Computed values

At the HSE06 level, the magnesium-magnesium pair (Mg<sub>B</sub>–Mg<sub>B</sub>) in cubic boron nitride (charge 0, spin 1, about C2v symmetry, nucleus: B with 4 N at 1.47 to 1.59 Å, 1.47 Å from the atom with the most spin, mean of 2 alike) (remark: probably depends on the cell's size; in a test radical the isotropic part was over 25% off the all-electron value) shows a ¹¹B isotropic HFCC of -10.1 MHz and an axial part b of the boron-11 hyperfine tensor (where A∥ = a + 2b) of 1.20 MHz.